{"compound": "hatchite (PbAgTlAs2S5)", "system": "(111) face", "method": "DFT-r2SCAN", "ΔE_ads of undissociated N2 at the r²SCAN level [eV]": -0.07}
{"compound": "Sn2Mn3Ge", "space_group": "P6/mmm, No. 191", "system": "point defect H_i", "method": "DFT-r2SCAN", "binding energy for single-H insertion [eV]": -0.37, "relaxation volume of one H interstitial [Å3]": 1.4, "H-induced change in net cell magnetic moment (one atom added) [Bohr magnetons]": 0.65, "drop in the cell's total magnetization with one H atom added [Bohr magnetons]": -0.65}
{"compound": "AgAlCr4Se8", "space_group": "F-43m", "method": "DFT-r2SCAN", "largest site-resolved magnetic moment [Bohr magnetons]": 2.93, "saturation magnetization [T]": 0.46, "E(lowest non-FM order) − E(FM) [meV per magnetic atom]": 2}
{"compound": "Y5SiSe5", "space_group": "C2/m, No. 12", "method": "r2SCAN+rVV10", "atomic volume [Å³/atom]": 26}
{"compound": "HfMgO3", "space_group": "R3c, No. 161", "method": "DFT-HSE06", "computed minimum vertical gap between the valence and conduction bands [eV]": 6.98}
{"compound": "Co9CeSi4", "space_group": "I4/mcm, No. 140", "method": "DFT-r2SCAN", "E_form [eV/atom]": -0.4}
{"compound": "TiNi4GeO8", "space_group": "F-43m, No. 216", "method": "r2SCAN+U+rVV10", "bulk modulus [GPa]": 206}
{"compound": "Zr8CO3", "space_group": "C2/m", "system": "interstitial He", "method": "DFT-r2SCAN", "binding energy for single-He insertion [eV]": -2.27, "relaxation volume of one He interstitial [Å3]": 4.3, "He-induced change in net cell magnetic moment (one atom added) [Bohr magnetons]": 0.00}